Al2O3 [R3m], (11-20) surface, 9.1 Å film by PBE → electron affinity 3.42 eV; vs experiment: Al2O3 (amorphous): electron affinity = 3 eV